DFT results

| Compound | Space group | Case | Functional | Remark | Result |
|---|---|---|---|---|---|
| TaNbPt₂Pd₈ | #12 | uniaxial strain ∥ [100]: +3% | r2SCAN | without LO-TO splitting | highest optical phonon frequency at Γ 208 cm^-1 |
| Ge6SiC | R3m | +1% uniaxial strain along [0001] | MACE-MPA-0 (machine-learned potential) | - | strain energy 0.696 meV per atom; σ (uniaxial, tension positive) 1.100 GPa |